{"compound": "zinc-blende AlP", "space_group": "F-43m", "system": "Er on Al's site", "method": "HSE", "remark": "this charge state isn't settled", "nearest-neighbor Er-P distance (charge state +1) [Å]": 2.63, "distance of the Er atom from the lattice site, charge +1 [Å]": 0.51, "nearest-neighbor Er-P distance (charge state 0) [Å]": 2.60, "distance of the Er atom from the lattice site, charge 0 [Å]": 0.14}